Computed values

Ba2InSbO6 (Fm-3m), Ta substituting for Sb, 1 in 4 | PBEsol | theoretical largest gap near EF: 1.710 eV | theoretical E_LUMO − E_HOMO: 1.710 eV